First-principles data

At the DFT-LDA level, Cs6 O15 Sc8 (space group C2/m) shows a mean atomic volume of 15.8 Å³ per atom.
At the DFT-LDA level, Al7 Hf6 Pd16 (space group Fm-3m) shows a shear modulus G of 71 GPa and a Young modulus of 190 GPa.